Simulation summary

Formula, Case, Functional, Remark, Reaction energy of the ligand's uptake [eV]
fluorinated α-phase Al2O3(0001) with 10.2 F per square nanometre, "reaction Al* + NH3(g) → Al(NH3)* at a top Al atom (originally bonded to 3 F and 3 O), 1.37 nm² supercell with the surface rebuilt", ωB97M-V//r2SCAN+rVV10, "not checked against measurements; a state may be metastable; the starting site has a lower form; the surface has many rebuilt forms, and lower ones may exist", -2.24